Computed values

Crystal; Symmetry; System; Functional; Remark; Result
Ca2GaSbO6; R-3; -; r2SCAN+rVV10; -; cell volume per atom 11.4 Å³ per atom
Al13AsP10Se3; P3, no. 143; -; r2SCAN+rVV10; -; "density 2.80 g/cm³; formation energy ΔE_cp relative to the most competing phases 18 meV per atom; atomization energy per atom 4.28 eV per atom"
Li2ZrTeO6; R3, no. 146; (01-15) slab; r2SCAN meta-GGA; -; surface energy γ 1.42 J m-2
rhombohedral LaFeO3; R-3c; -; PET-OMat corrected by r2SCAN+U, by classical dynamics; -; "activation energy for O diffusion with 2% O vacancies from MD with a DFT-corrected potential 0.50 eV; base-10 logarithm of the oxygen tracer diffusivity D* (or its upper bound) at 1200 K and 2% vacancies on the O sublattice, by MD using a DFT-corrected machine-learning potential -6.32 cm²/s; log O-ion conductivity (or upper bound) at 1200 K with 2% O vacancies -0.71 log₁₀ of S/cm"
B11C12N9; Fmm2, no. 42; -; r2SCAN meta-GGA; -; total magnetic moment per atom 0.00 μB/atom
Zn4PS2Cl; I-42m; (101) surface; r2SCAN meta-GGA; may be polar; surface energy γ 0.64 J m-2
Mn5Sc3Ti4O16; Pm, no. 6; -; r2SCAN meta-GGA; -; "density 4.36 g/cm³; formation energy ΔE_cp relative to the most competing phases 53 meV per atom; atomization energy per atom 6.23 eV per atom"
Pr3Sm2Ge3; P63/mcm; -; DFT (PBEsol); -; "density 7.20 g/cm³; formation energy ΔE_cp relative to the most competing phases 3 meV per atom; D(E_F) 1.04 per eV per atom"